With r2SCAN, we obtain for Ca3TiO5 (C2/m) a ΔE_f of -3.3 eV/atom.
With r2SCAN, we obtain for CaZn3S4 (P63/mmc) a ΔE_f of -1.0 eV/atom.
Calculations on NaAgSiF6 (P-31c) with r2SCAN yield a ΔE_f of -2.9 eV/atom.
With r2SCAN+rVV10, we obtain for V2SiSe5 (P1) a ΔE_f of -0.8 eV/atom.
Calculations on Co2Pt3 (P-3m1) with r2SCAN yield a ΔE_f of -0.1 eV/atom.
With r2SCAN+rVV10, we obtain for Ag3PtSbTe4 (Pca21) a ΔE_f of -0.1 eV/atom.
Calculations on BaY2SnSe6 (P-62m) with r2SCAN yield a ΔE_f of -1.5 eV/atom.
With r2SCAN, we obtain for NiAuB (Pmmm) a ΔE_f of -0.1 eV/atom.